First-principles data

| Formula | Symmetry | System | Method | Remark | Tr(Δρ_0)/(3c) (c → 0) [μΩ cm per at.%] |
|---|---|---|---|---|---|
| Al3Nb | I4/mmm | Nb vacancy, D022 structure | LAK + defect scattering theory | not checked against measurements; only the initial slope, as a whole at.% may add far less | 119 |
| NiSi | Pnma | Zn on Ni's site | RPBE + defect scattering theory | not checked against measurements | 5.93 |
| ZrSi (zirconium monosilicide) | No. 63 | chlorine interstitial | RPBE + defect scattering theory | not checked against measurements | 29.5 |
| Ru (ruthenium metal) | No. 194 | substitutional chlorine impurity | PBEsol + defect scattering theory | - | 9.46 |